DFT results

B3LYP-D4/C-PCM gives the second transition state in the aqueous cleavage of the Al-O bond of [Al(OH)3-OSi(OH)3]⁻ (a cluster model of a silicate of Al) by HF (3 further explicit waters, etchant at 1 mol/L, a path on which the metal first binds the new group; at this point: 2 H transfers) an aluminum–oxygen separation along the bond to the leaving group of 1.966 Å and an imag. freq. (abs. value) of 191 cm^-1.

B3LYP-D4/C-PCM predicts that the first transition state in the aqueous cleavage of the Al-O bond of Al(OH)2(H2O)-OSi(OH)3 (a cluster model of a silicate of Al) by HF (3 further explicit waters, etchant at 1 mol/L, a path on which the metal first binds the new group; at this point: Al-F forms and H transfer) has an aluminum–oxygen separation along the bond to the leaving group of 1.744 Å, an imag. freq. (abs. value) of 88 cm^-1, a r(Al–F, forming) of 2.625 Å and an angle between the incoming and leaving groups at the reaction center of 81 degrees.

ωB97X-D3(BJ) gives the transition state of the gas-phase ligand exchange Rh(acac)(cod) + AlH3 → RhH(cod) + AlH2(acac) (singlet path, step 2 of 2; acac: acetylacetonate, cod: 1,5-cyclooctadiene) an Al–O distance (bond formed in the reaction) of 1.82 Å and a Mayer bond order of the new Al–O bond made by the reaction of 0.81.

ωB97X-D3(BJ) predicts that the reactant complex of the gas-phase reaction Al(CH3CH(CH3)O)(CH3)2 + Si(OH)(OSiH3)3 → Al(CH3)2(OH) + Si(OSiH3)3(OCH(CH3)2) (singlet; second reactant: a molecular model of a lone silanol; surface modeled: silica) has a r_Al–O (bond cleaved in the reaction) of 1.76 Å, an Al-O MBO (bond broken on reaction) of 0.84, a r_Si–O (bond cleaved in the reaction) of 1.69 Å, a Si-O MBO (bond broken on reaction) of 1.01, an Al–O distance (bond formed in the reaction) of 1.96 Å and a Mayer bond order of the new Al–O bond made by the reaction of 0.48.

ωB97X-D3(BJ) gives the reactant complex of the gas-phase reaction Al(CH3CH(CH3)O)(CH3)2 + cyclo[OSiH2OSiH2OSiH2OSiH2] → Al(OSiH2OSiH2OSiH2OSiH2OCH(CH3)2)(CH3)2 (singlet; second reactant: a molecular model of a siloxane ring of four Si; surface modeled: silica) a r_Al–O (bond cleaved in the reaction) of 1.76 Å, an Al-O MBO (bond broken on reaction) of 0.91, a r_Si–O (bond cleaved in the reaction) of 1.70 Å, a Si-O MBO (bond broken on reaction) of 0.90, an Al–O distance (bond formed in the reaction) of 1.98 Å and a Mayer bond order of the new Al–O bond made by the reaction of 0.44.

ωB97X-D3(BJ) predicts that the gas-phase reaction Al(CH3CH(CH3)O)(CH3)2 + SiH(OSiH3)3 → Al(Si(OSiH3)3)(CH3)2 + CH3CH(CH3)OH (second reactant: a molecular model of a hydride; surface modeled: silica) has a d(Al-O) for the reacting bond of reactant 1 of 1.70 Å, a Mayer bond order of the reacting Al-O bond in the first reactant of 1.14, a Hirshfeld charge of Al in the first reactant of 0.61 e, a r(H-Si) for the reacting bond of reactant 2 of 1.47 Å and a second-reactant Mayer bond order for the H–Si bond that undergoes reaction of 0.97.

ωB97X-D3(BJ) gives the transition state of the gas-phase reaction Al(CH3CH(CH3)O)(CH3)2 + Si(OH)3(Si(OH)3) → Al(Si(OH)3)(CH3)2 + Si(OH)3(OCH(CH3)2) (singlet path, step 1 of 2; second reactant: a molecular model of an oxygen vacancy, which is an Si-Si bond; surface modeled: silica) (remark: another of the model's groups binds in the highest saddle, which may lie too low) a r_Al–O (bond cleaved in the reaction) of 1.92 Å, an Al-O MBO (bond broken on reaction) of 0.50, a breaking Si–Si bond length of 2.97 Å, a Mayer bond order of the silicon–silicon bond that breaks during the reaction of 0.38, an Al–Si distance (bond formed in the reaction) of 3.18 Å and a Mayer bond order of the new Al–Si bond made by the reaction of 0.06.

ωB97X-D3(BJ) predicts that an intermediate of the gas-phase ligand exchange Rh(acac)(cod) + AlH3 → RhH(cod) + AlH2(acac) (singlet, with both the old and the new bonds; acac: acetylacetonate, cod: 1,5-cyclooctadiene) has an Al–O distance (bond formed in the reaction) of 1.82 Å and a Mayer bond order of the new Al–O bond made by the reaction of 0.72.

ωB97X-D3(BJ) predicts that the gas-phase reaction Al(CH3CH(CH3)O)(CH3)2 + Si(OOH)(OSiH3)3 → Al(OOSi(OSiH3)3)(CH3)2 + CH3CH(CH3)OH (second reactant: a molecular model of a hydroperoxide; surface modeled: silica) has a d(Al-O) for the reacting bond of reactant 1 of 1.70 Å, a Mayer bond order of the reacting Al-O bond in the first reactant of 1.14, a Hirshfeld charge of Al in the first reactant of 0.61 e, a r(H-O) for the reacting bond of reactant 2 of 0.97 Å and a second-reactant Mayer bond order for the H–O bond that undergoes reaction of 0.96.

ωB97X-D3(BJ) gives the transition state of the gas-phase reaction Al(CH3CH(CH3)O)(CH3)2 + Si(NH2)4 → Al(NHSi(NH2)3)(CH3)2 + CH3CH(CH3)OH (singlet path; second reactant: a molecular model of an amino group; surface modeled: silicon nitride) a breaking Al–O bond length of 1.89 Å, an order of the breaking aluminum-oxygen bond from Mayer analysis of 0.64, a breaking H–N bond length of 1.38 Å, an order of the breaking hydrogen-nitrogen bond from Mayer analysis of 0.35, a length of the developing aluminum–nitrogen bond of 1.93 Å and a MBO(Al···N) for the bond being formed of 0.73.

ωB97X-D3(BJ) predicts that the gas-phase reaction Al(CH3CH(CH3)O)(CH3)2 + HOSiH2OSiH2OH → Al(OSiH2OSiH2OH)(CH3)2 + CH3CH(CH3)OH (second reactant: a molecular model of a pair of neighbouring silanols; surface modeled: silica) (remark: the new group bends back onto the metal, which a surface may not allow) has a newly formed Al–O bond distance in product 1 of 1.75 Å, a Mayer bond index for the Al-O bond formed in the first product of 0.94 and a charge on Al in the first product from Hirshfeld population analysis of 0.52 e.

B3LYP-D4/C-PCM predicts that transition state 2 for aqueous-phase rupture of the Al–O bond by HF plus H₃O⁺ in an Al(OH)F(H₂O)-OAl(OH)₂(H₂O) cluster representing Al₂O₃ (3 further explicit waters, etchant at 1 mol/L, its parts already together, a path on which the metal first binds the new group; at this point: Al-O breaks) has an aluminum–oxygen separation along the bond to the leaving group of 2.793 Å and an imag. freq. (abs. value) of 98 cm^-1.

ωB97X-D3(BJ) predicts that the gas-phase proton-transfer reaction AlH(CH₃)₂ + HCOOH → Al(HCOO)(CH₃)₂ + H₂ has a newly formed Al–O bond distance in product 1 of 1.94 Å, a Mayer bond index for the Al-O bond formed in the first product of 1.17, a charge on Al in the first product from Hirshfeld population analysis of 0.56 e, a distance between the two newly bonded H atoms in the second product of 0.76 Å and a Mayer bond order of the new H-H bond in the second product of 1.00.

B3LYP-D4/C-PCM gives the second transition state for cleavage of the Al–O bond in the Al₂O₃ cluster model Al(OH)₂(H₂O)-OAl(OH)₂(H₂O) by H₂PO₄⁻ in water (3 further explicit waters, etchant at 1 mol/L, a path on which the metal first binds the new group; at this point: Al-O breaks) an aluminum–oxygen separation along the bond to the leaving group of 2.618 Å and an imag. freq. (abs. value) of 114 cm^-1.

ωB97X-D3(BJ) predicts that gaseous AlOCl (name: chlorooxoaluminium) has an Al–O interatomic distance of 1.590 Å, an Al–Cl interatomic distance of 2.054 Å and a Cl–Al–O valence angle of 180 degrees.

B3LYP-D4/C-PCM gives TS1 (aqueous Al–O cleavage by HF₂⁻, AlF₂(H₂O)-OAl(OH)₂(H₂O) cluster model of Al₂O₃) (3 further explicit waters, etchant at 1 mol/L, a path on which the metal first binds the new group; at this point: Al-F forms) an aluminum–oxygen separation along the bond to the leaving group of 1.870 Å, an imag. freq. (abs. value) of 78 cm^-1, a r(Al–F, forming) of 2.901 Å and an angle between the incoming and leaving groups at the reaction center of 78 degrees.

ωB97X-D3(BJ) gives the transition state of the gas-phase ligand exchange Ir(acac)(CO)2 + Al(CH3)2Cl → IrCl(CO)2 + Al(acac)(CH3)2 (singlet path, step 1 of 2; acac: acetylacetonate) an Al–O distance (bond formed in the reaction) of 1.87 Å and a Mayer bond order of the new Al–O bond made by the reaction of 0.56.

ωB97X-D3(BJ) predicts that the product complex of the gas-phase protolysis Al(CH3CH(CH3)O)(CH3)2 + HCl → Al(CH3)2Cl + CH3CH(CH3)OH (singlet state) has a r_Al–O (bond cleaved in the reaction) of 1.96 Å, an Al-O MBO (bond broken on reaction) of 0.48, a r_H–Cl (bond cleaved in the reaction) of 3.54 Å, a H-Cl MBO (bond broken on reaction) of 0.00, an Al–Cl distance (bond formed in the reaction) of 2.17 Å and a Mayer bond order of the new Al–Cl bond made by the reaction of 1.01.

ωB97X-D3(BJ) gives the product complex of the gas-phase ligand exchange Ir(hfac)(CO)2 + AlH3 → IrH(CO)2 + AlH2(hfac) (singlet; hfac: hexafluoroacetylacetonate) an Al–O distance (bond formed in the reaction) of 1.87 Å and a Mayer bond order of the new Al–O bond made by the reaction of 1.32.

B3LYP-D4/C-PCM gives the second transition state in the aqueous cleavage of the Al-O bond of Al(OH)2(H2O)-OAl(OH)2(H2O) (a cluster model of Al2O3) by HO2⁻ (keeping its O-O bond) (3 further explicit waters, etchant at 1 mol/L, a path on which the metal first binds the new group; at this point: 2 H transfers) an aluminum–oxygen separation along the bond to the leaving group of 1.725 Å and an imag. freq. (abs. value) of 528 cm^-1.

ωB97X-D3(BJ) predicts that the reactant complex of the gas-phase reaction Al(CH3CH(CH3)O)(CH3)2 + Si(NH2)4 → Al(CH3)2(NH2) + Si(NH2)3(OCH(CH3)2) (singlet; second reactant: a molecular model of an amino group; surface modeled: silicon nitride) has a r_Al–O (bond cleaved in the reaction) of 1.75 Å, an Al-O MBO (bond broken on reaction) of 0.93, a r_Si–N (bond cleaved in the reaction) of 1.80 Å, a Si-N MBO (bond broken on reaction) of 0.92, an Al–N distance (bond formed in the reaction) of 2.05 Å and a Mayer bond order of the new Al–N bond made by the reaction of 0.55.

ωB97X-D3(BJ) predicts that the transition state of the gas-phase ligand exchange Pt(acac)2 + AlH3 → PtH(acac) + AlH2(acac) (singlet path; acac: acetylacetonate) has a length of the developing aluminum–oxygen bond of 1.89 Å and a MBO(Al···O) for the bond being formed of 0.53.

ωB97X-D3(BJ) predicts that the gas-phase proton-transfer reaction Al(CH₃)₂Cl + HCOOH → Al(HCOO)(CH₃)₂ + HCl has a newly formed Al–O bond distance in product 1 of 1.94 Å, a Mayer bond index for the Al-O bond formed in the first product of 1.17, a charge on Al in the first product from Hirshfeld population analysis of 0.56 e, a H-Cl distance (new bond, second product) of 1.28 Å and a second-product Mayer bond order for the newly created H–Cl bond of 0.99.